Task: estimate the RPBE result for tetragonal ordered CsTa0.5Nb0.5O3 (P4/mmm, no. 123).
Answer: bulk elastic modulus 151 GPa

Task: estimate the PBEsol result for cubic BaTiO3 (Pm-3m, no. 221) (same cell size and shape as SrTiO3).
Answer: calculated lowest direct bandgap 1.935 eV
In experiments on unstrained BaTiO3 (Pm-3m), the band gap is 3.41 eV (thermal gap from high-temperature equilibrium conductivity (above 600 C), conductivity minimum vs PO2).